DFT results

| Crystal | Space group | Case | Functional | ε$_{zz}$ (z normal to the (11$\bar{2}$0) plane) [%] |
|---|---|---|---|---|
| hafnium sulfide Hf$_2$S | P6$_3$/mmc | (11$\bar{2}$0) biaxial strain, ε = -0.75% | PBE | 0.695 |
| In2Al2PAs3 | R3m | -2.4% biaxial strain in the (11-20) plane | r²SCAN | 2.623 |